DFT results

We ran r2SCAN on vacancy-trapped argon in iridium (Ir) in Fm-3m, #225 (Ar coordinated by 12 Ir) and found that its nearest Ar–Ir separation is 2.80 angstrom and its Ar–vacancy distance (vacancy on the nearest ideal Ir site) is 0.00 angstrom.